DFT results

crystal, case, theory, remark, result
two-atom system of uncharged Sc and Zr in free space, "lowest electronic state found, the interaction energy over the bare nuclei's repulsion", scalar-relativistic r2SCAN, not checked against measurements, Coulomb screening function at an internuclear distance of 0.25 Å 0.184; Coulomb screening function at an internuclear distance of 0.3 Å 0.146; Coulomb screening function at an internuclear distance of 0.35 Å 0.117; Coulomb screening function at an internuclear distance of 0.4 Å 0.0923; Coulomb screening function at an internuclear distance of 0.45 Å 0.0740; Coulomb screening function at an internuclear distance of 0.5 Å 0.0606
two-atom system of uncharged Cu and Pt in free space, "lowest electronic state found, the interaction energy over the bare nuclei's repulsion", scalar-relativistic r2SCAN, not checked against measurements, Coulomb screening function at an internuclear distance of 0.8 Å 0.0109; Coulomb screening function at an internuclear distance of 0.9 Å 0.00734
single gas-phase pair of neutral V atoms, "lowest electronic state found, the interaction energy over the bare nuclei's repulsion", scalar-relativistic r2SCAN, not checked against measurements, Coulomb screening function at an internuclear distance of 0.2 Å 0.261; Coulomb screening function at an internuclear distance of 0.25 Å 0.203; Coulomb screening function at an internuclear distance of 0.3 Å 0.157; Coulomb screening function at an internuclear distance of 0.35 Å 0.122; Coulomb screening function at an internuclear distance of 0.4 Å 0.0972; Coulomb screening function at an internuclear distance of 0.45 Å 0.0792
two-atom system of uncharged Sr and W in free space, "lowest electronic state found, the interaction energy over the bare nuclei's repulsion", scalar-relativistic r2SCAN, not checked against measurements, Coulomb screening function at an internuclear distance of 0.8 Å 0.0116; Coulomb screening function at an internuclear distance of 0.9 Å 0.00805; Coulomb screening function at an internuclear distance of 1 Å 0.00561
two-atom system of uncharged Y and La in free space, "lowest electronic state found, the interaction energy over the bare nuclei's repulsion", scalar-relativistic r2SCAN, not checked against measurements, Coulomb screening function at an internuclear distance of 0.35 Å 0.0920; Coulomb screening function at an internuclear distance of 0.4 Å 0.0720; Coulomb screening function at an internuclear distance of 0.45 Å 0.0581; Coulomb screening function at an internuclear distance of 0.5 Å 0.0478; Coulomb screening function at an internuclear distance of 0.6 Å 0.0329; Coulomb screening function at an internuclear distance of 0.7 Å 0.0224
two-atom system of uncharged N and Cs in free space, "lowest electronic state found, the interaction energy over the bare nuclei's repulsion", scalar-relativistic r2SCAN, not checked against measurements, Coulomb screening function at an internuclear distance of 0.5 Å 0.0710; Coulomb screening function at an internuclear distance of 0.6 Å 0.0488; Coulomb screening function at an internuclear distance of 0.7 Å 0.0348; Coulomb screening function at an internuclear distance of 0.8 Å 0.0252; Coulomb screening function at an internuclear distance of 0.9 Å 0.0180; Coulomb screening function at an internuclear distance of 1 Å 0.0124
an isolated pair of neutral Be and Cd atoms, "lowest electronic state found, the interaction energy over the bare nuclei's repulsion", scalar-relativistic r2SCAN, not checked against measurements, Coulomb screening function at an internuclear distance of 1.5 Å 0.00332; Coulomb screening function at an internuclear distance of 1.6 Å 0.00251; Coulomb screening function at an internuclear distance of 1.8 Å 0.00145; Coulomb screening function at an internuclear distance of 2 Å 0.000700; Coulomb screening function at an internuclear distance of 2.2 Å 0.000250; Coulomb screening function at an internuclear distance of 2.4 Å 5.01e-06
two-atom system of uncharged As and Zr in free space, "lowest electronic state found, the interaction energy over the bare nuclei's repulsion", scalar-relativistic r2SCAN, not checked against measurements, Coulomb screening function at an internuclear distance of 0.3 Å 0.133; Coulomb screening function at an internuclear distance of 0.35 Å 0.104; Coulomb screening function at an internuclear distance of 0.4 Å 0.0825; Coulomb screening function at an internuclear distance of 0.45 Å 0.0666; Coulomb screening function at an internuclear distance of 0.5 Å 0.0549; Coulomb screening function at an internuclear distance of 0.6 Å 0.0352